Q: What does HSE06 on r2SCAN geometries give for an O atom (bonded to 1 In, 1 Ga and 1 Zn; 3.35 Å from the defect) at interstitial H (charge +1; as a hydroxyl; nearest metals In at 2.6 Å, Ga at 2.6 Å, In at 3.0 Å, Ga at 3.0 Å and Zn at 3.5 Å) in amorphous InGaZnO4 of low density (5.53 g/cm³) (remark: such values missed their lab check; a learned potential made the glass; includes a lasting rearrangement of the glass)?
A: The ¹⁷O QCC (C_Q) is 3.59 MHz.

Q: What does B2GP-PLYP-D3(BJ)//ωB97X-D3(BJ) give for the gas-phase dissociative electron attachment e⁻ + IrCp(CNMe) → IrCp + CNMe⁻ (as loosely held pieces) (CNMe: methyl isocyanide) (remark: not checked against measurements; a ground state's spin is unsure)?
A: The thermochemical threshold at 0 K is 3.27 eV.

Task: estimate the RPBE//r2SCAN+rVV10 result for the reaction HCl(g) → Cl(surface) + 1/2 H2(g) on Cl-covered InP(110) at a coverage of 4.1 Cl atoms/nm², starting from the clean surface (1.47 nm² surface cell) (remark: r2SCAN+rVV10 missed its lab check on metals; a rebuilt layer, which a real surface needn't reach).
Answer: mean ΔE_rxn from zero up to this coverage -0.68 eV

Task: estimate the RPBE//r2SCAN+rVV10 result for the reaction O-Hf(NEtMe)3* + O3 → O-Hf(NEtMe)2(NMeCHMe-OOOH)* (oxidant's insertion; following O-H* + Hf(NEtMe)4 → O-Hf(NEtMe)3* + HNEtMe; the grafted Hf is bonded to one O and one OH of the surface) on hydroxylated α-cristobalite SiO₂(101) with 4.9 single silanols per nm² (1.63 nm² surface cell) (remark: not checked against measurements; a higher saddle may lie on the way; a spin crossing wasn't calculated; one determinant describes ozone poorly).
Answer: TS energy vs. separated reactants -0.60 eV and reverse activation energy from an intermediate 1.09 eV

Q: What does HSE06 on r2SCAN geometries give for an O atom (bonded to 2 In and 2 Zn; to 1 In and 2 Zn without the defect; 2.81 Å from the defect) at an O vacancy holding one H (charge -1; as H on metal; the missing O was bonded to 2 In and 2 Zn; nearest metals Zn at 2.0 Å, Zn at 2.1 Å, In at 2.1 Å, In at 2.3 Å and In at 3.7 Å) in amorphous In-Ga-Zn-O (In:Ga:Zn = 5:1:6) (remark: such values missed their lab check; a learned potential made the glass; metals trap two of the electrons, and in HSE06 such forms are almost never as stable as charge +1; includes a lasting rearrangement of the glass)?
A: The ¹⁷O QCC (C_Q) is -2.27 MHz.

Q: What does ωB97M-V//ωB97X-D3(BJ) give for gaseous InH2(hmds) (name: (bis(trimethylsilyl)amido)dihydridoindium) (remark: not checked against measurements)?
A: The vertical ionization energy is 8.32 eV, the adiabatic ionization potential is 7.71 eV, the adiabatic EA is 0.87 eV and the anion vertical detachment energy is 1.85 eV.

Q: What does r2SCAN with HSE06 band edges give for a Mo interstitial in tetragonal BaTiO₃ [P4mm] (remark: the perfect host is probably unstable at 0 K; a lower state may be missing; less sure for a partly filled d or f shell; a charge may not be stable; the host's gap is unsure)?
A: The (+4/+3) thermodynamic transition level above the valence band edge is 2.17 eV, the (+4/+3) thermodynamic transition level below the conduction band edge is 1.13 eV, the (+3/+2) thermodynamic transition level above the valence band edge is 2.38 eV and the (+3/+2) thermodynamic transition level below the conduction band edge is 0.92 eV.

Task: estimate the ωB97X-D3(BJ) result for the reactant complex of the gas-phase reaction HfCpCl3 + cyclo[NHSiH2NHSiH2] → Hf(cyclo[NSiH2NHSiH2])CpCl2 + HCl (singlet; second reactant: a molecular model of a silazane ring of two Si; surface modeled: silicon nitride).
Answer: interatomic distance R(Hf-Cl) for the bond cleaved during the reaction 2.43 Å, Hf-Cl Mayer bond order (bond broken by the reaction) 0.93, interatomic distance R(H-N) for the bond cleaved during the reaction 1.02 Å, H-N Mayer bond order (bond broken by the reaction) 0.90, r(Hf–N) for the bond made in the reaction 2.33 Å and Mayer bond index of the Hf-N bond that the reaction creates 0.43